Sr2TeI2 (space group P-3m1), at 300 K; r²SCAN+rVV10; median group velocity v<sub>g</sub> of the heat carriers in the most thermally resistive direction 0.52 km/s; median lifetime of phonons carrying heat along the worst-conducting direction 20 ps
monoclinic Cs<sub>2</sub>Ag<sub>2</sub>ThSe<sub>4</sub> (space group C2/m), at 300 K; r²SCAN+rVV10; median group velocity of heat-carrying phonons along the direction of highest thermal conductivity 1.1 km/s; median relaxation time of heat-carrying phonons along the highest-κ direction 11 ps
monoclinic AsS<sub>2</sub> (space group C2), at 300 K; r²SCAN+rVV10; median group velocity v<sub>g</sub> of the heat carriers in the most thermally resistive direction 1.1 km/s; median lifetime of phonons carrying heat along the worst-conducting direction 8.0 ps
RbFeSe2 (space group C2/c), at 300 K; r²SCAN+rVV10; median group velocity of heat-carrying phonons along the direction of highest thermal conductivity 1.4 km/s; median relaxation time of heat-carrying phonons along the highest-κ direction 3.4 ps
orthorhombic La<sub>3</sub>ScS<sub>6</sub> (space group Pnnm), at 300 K; r2SCAN; median group velocity of heat-carrying phonons along the direction of highest thermal conductivity 1.7 km/s; median relaxation time of heat-carrying phonons along the highest-κ direction 6.0 ps
trigonal BaGeTeO<sub>6</sub> (space group P312), at 600 K; r2SCAN; median group velocity of heat-carrying phonons along the direction of highest thermal conductivity 2.2 km/s; median relaxation time of heat-carrying phonons along the highest-κ direction 4.2 ps
monoclinic Co<sub>4</sub>MnS<sub>8</sub> (space group C2/m), at 600 K; r2SCAN; median group velocity v<sub>g</sub> of the heat carriers in the most thermally resistive direction 1.6 km/s; median lifetime of phonons carrying heat along the worst-conducting direction 8.5 ps
InGeTe3 (space group R-3), at 600 K; r²SCAN+rVV10; median group velocity of heat-carrying phonons along the direction of highest thermal conductivity 1.5 km/s; median relaxation time of heat-carrying phonons along the highest-κ direction 6.8 ps